| formula | symmetry | system | functional | remark | result |
|---|---|---|---|---|---|
| Ca3TeO6 (tricalcium tellurate) | P21/c, No. 14 | Ca_i | hybrid DFT (HSE06) | further charges may be stable | (0/2+) charge transition level above the VBM 3.72 eV; (0/2+) charge transition level below the CBM 1.73 eV |
| CuPt2S4 | P2/m | Pt vacancy, site 1h at 0.5 0.5 0.5 | hybrid DFT (HSE06) | further charges may be stable | (−/0) charge transition level above the VBM 0.19 eV; (−/0) charge transition level below the CBM 0.71 eV; (2−/−) charge transition level above the VBM 0.58 eV; (2−/−) charge transition level below the CBM 0.33 eV |
| monoclinic HfO2 | P21/c | Lu on Hf's site next to Y on Hf's site | PBE0 | - | (2−/0) charge transition level above the VBM 1.50 eV |
| Na5Hf2F13 | C2/m | Na vacancy, site 4i at 0.16 0 0.43 | hybrid DFT (HSE06) | further charges may be stable | (−/0) charge transition level above the VBM 1.14 eV; (−/0) charge transition level below the CBM 7.88 eV |
| monoclinic GaAlO3 | C2/m | Al vacancy | hybrid DFT (HSE06) | further charges may be stable | (3−/2−) charge transition level above the VBM 2.16 eV; (3−/2−) charge transition level below the CBM 3.03 eV |
| Zn2TeSe | P-4m2, No. 115 | v_Se | hybrid DFT (HSE06) | - | (0/2+) charge transition level above the VBM 1.07 eV; (0/2+) charge transition level below the CBM 0.92 eV |
| wadeite (K2ZrSi3O9) | - | Al_Zr | r2SCAN with HSE06 band edges | further charges may be stable | (−/0) charge transition level above the VBM 2.16 eV; (−/0) charge transition level below the CBM 4.52 eV |
| Sr3Te2S | I4/mmm, No. 139 | Te_S | DD-RSH-CAM | further charges may be stable | (0/2+) charge transition level above the VBM 0.04 eV; (0/2+) charge transition level below the CBM 2.99 eV |
| Hf3ZrS8 | R-3m, No. 166 | F_S, 18h site at (0.17, 0.83, 0.09) | r2SCAN+rVV10 with HSE06 band edges | - | (0/+) charge transition level above the VBM 1.68 eV; (0/+) charge transition level below the CBM 0.02 eV |
| CdGaAsS | R3m | As on S's site | r2SCAN with HSE06 band edges | further charges may be stable | (−/0) charge transition level above the VBM 0.38 eV; (−/0) charge transition level below the CBM 1.01 eV |
| β-carborundum | - | Ni_i | r2SCAN with HSE06 band edges | further charges may be stable | (+/2+) charge transition level above the VBM 0.18 eV; (+/2+) charge transition level below the CBM 2.05 eV; (0/+) charge transition level above the VBM 0.69 eV; (0/+) charge transition level below the CBM 1.54 eV |
| AgC6F5 ((pentafluorophenyl)silver(I)) | Cmcm, No. 63 | v_C, on the 4c site with fractional coordinates (0, 0.4, 0.25) | hybrid DFT (HSE06) | further charges may be stable | (−/0) charge transition level above the VBM 2.17 eV; (−/0) charge transition level below the CBM 1.82 eV; (2−/−) charge transition level above the VBM 3.60 eV; (2−/−) charge transition level below the CBM 0.40 eV |
| monoclinic gallium sesquioxide | - | In_Ga–O_i center | PBE0 | - | (0/+) charge transition level above the VBM 1.85 eV; (2−/0) charge transition level above the VBM 3.46 eV |
| LuNbO4 (lutetium orthoniobate) | P2/c, No. 13 | Nb_i | DD-RSH-CAM | - | (4+/5+) charge transition level above the VBM 2.09 eV; (4+/5+) charge transition level below the CBM 3.92 eV; (3+/4+) charge transition level above the VBM 3.12 eV; (3+/4+) charge transition level below the CBM 2.89 eV; (2+/3+) charge transition level above the VBM 3.80 eV; (2+/3+) charge transition level below the CBM 2.22 eV |
| KBePO4 (potassium beryllium phosphate) | Pna21, No. 33 | C_O, Wyck. 4a, frac. coords. 0.01 0.59 0.01 | r2SCAN with HSE06 band edges | - | (+/2+) charge transition level above the VBM 1.61 eV; (+/2+) charge transition level below the CBM 5.59 eV; (0/+) charge transition level above the VBM 3.99 eV; (0/+) charge transition level below the CBM 3.22 eV; (−/0) charge transition level above the VBM 4.27 eV; (−/0) charge transition level below the CBM 2.93 eV |
| Hf3O3N2 | Cm | Cl on O's site, site 2a at 0.81 0 0.32 | hybrid DFT (HSE06) | - | (0/+) charge transition level above the VBM 3.68 eV; (0/+) charge transition level below the CBM 0.75 eV; (−/0) charge transition level above the VBM 3.87 eV; (−/0) charge transition level below the CBM 0.56 eV |
| P2Te2O9 | Cc, No. 9 | O_i | hybrid DFT (HSE06) | - | (0/+) charge transition level above the VBM 0.83 eV; (0/+) charge transition level below the CBM 4.24 eV; (2−/0) charge transition level above the VBM 2.64 eV; (2−/0) charge transition level below the CBM 2.43 eV |
| Si2N2O | Cmc21 | F on O's site next to N on O's site | PBE0 | - | (0/+) charge transition level above the VBM 1.85 eV |
| Ca2Ge3O8 | C2/m, No. 12 | Al_Ge, 4h site at (0, 0.26, 0.5) | hybrid DFT (HSE06) | further charges may be stable | (−/0) charge transition level above the VBM 1.04 eV; (−/0) charge transition level below the CBM 4.02 eV |
| SrMgGe | Pnma, No. 62 | Sr_i | r2SCAN with HSE06 band edges | further charges may be stable | (+/2+) charge transition level above the VBM 0.37 eV; (+/2+) charge transition level below the CBM 0.02 eV; (0/+) charge transition level above the VBM 0.39 eV; (0/+) charge transition level below the CBM 0.01 eV |
| Ga4SiO8 | C2/m | Si on Ga's site, site 4i at 0.46 0 0.28 | DD-RSH-CAM | - | (0/+) charge transition level above the VBM 6.28 eV; (0/+) charge transition level below the CBM 0.04 eV |
| GaAl3N4 | P-43m, No. 215 | Si_Al | hybrid DFT (HSE06) | - | (0/+) charge transition level above the VBM 4.53 eV; (0/+) charge transition level below the CBM 0.10 eV |
| Mg6CdZnO8 | P4/mmm, No. 123 | v_O, 2f site at (0, 0.5, 0) | hybrid DFT (HSE06) | further charges may be stable | (+/2+) charge transition level above the VBM 0.62 eV; (+/2+) charge transition level below the CBM 2.34 eV; (0/+) charge transition level above the VBM 0.82 eV; (0/+) charge transition level below the CBM 2.15 eV |
| tetragonal arsenic anhydride | - | v_As, Wyck. 4a, frac. coords. 0.1 0.1 0 | r2SCAN with HSE06 band edges | - | (2+/3+) charge transition level above the VBM 0.99 eV; (2+/3+) charge transition level below the CBM 2.69 eV; (+/2+) charge transition level above the VBM 1.08 eV; (+/2+) charge transition level below the CBM 2.60 eV; (0/+) charge transition level above the VBM 1.76 eV; (0/+) charge transition level below the CBM 1.92 eV |
| Sr2Bi2O5 | P21/m, No. 11 | N_O, 2e (0.52, 0.25, 0.75) | r2SCAN with HSE06 band edges | - | (2+/3+) charge transition level above the VBM 0.11 eV; (2+/3+) charge transition level below the CBM 3.10 eV; (−/0) charge transition level above the VBM 1.34 eV; (−/0) charge transition level below the CBM 1.87 eV |
| NdBi2O4I | P4/mmm, No. 123 | Mg_Nd | r2SCAN with HSE06 band edges | further charges may be stable; 4f levels left out | (−/+) charge transition level above the VBM 0.24 eV; (−/+) charge transition level below the CBM 1.80 eV |
| BaSi4O9 | P-6c2, No. 188 | H_i | r2SCAN with HSE06 band edges | - | (−/+) charge transition level above the VBM 4.09 eV; (−/+) charge transition level below the CBM 2.10 eV |
| BaCu2Se2 | Pnma, No. 62 | Ni_Cu, on the 4c site with fractional coordinates (0.08, 0.25, 0.46) | r2SCAN with HSE06 band edges | - | (0/+) charge transition level above the VBM 0.50 eV; (0/+) charge transition level below the CBM 1.19 eV; (−/0) charge transition level above the VBM 1.14 eV; (−/0) charge transition level below the CBM 0.55 eV |
| scheelite-type strontium molybdate(VI) | I41/a, No. 88 | F_O | r2SCAN with HSE06 band edges | - | (0/+) charge transition level above the VBM 3.76 eV; (0/+) charge transition level below the CBM 1.49 eV |
| β-trisilicon tetranitride | P63/m, No. 176 | Hf_Si–Hf_Si center | PBE0 | - | (−/0) charge transition level above the VBM 4.52 eV; (2−/−) charge transition level above the VBM 5.20 eV |
| stannite-type copper magnesium tin sulfide | - | vanadium at the Sn position | hybrid DFT (HSE06) | - | (−/0) charge transition level above the VBM 0.57 eV; (−/0) charge transition level below the CBM 0.91 eV |
| cinnabar-type mercury(II) selenide | P3221, No. 154 | v_Se | DD-RSH-CAM | further charges may be stable | (0/2+) charge transition level above the VBM 0.81 eV; (0/2+) charge transition level below the CBM 0.67 eV |